First-principles data

1. amorphous InGaZnO4 of low density (5.53 g/cm³), O atom (bonded to 2 In and 2 Zn at 1.92 to 2.30 Å), defect-free, quenched sample 8: DFT-r2SCAN (remark: such values missed their lab check; a learned potential made the glass) nuclear quadrupole coupling constant C_Q of ¹⁷O 2.43 MHz, η (EFG) 0.85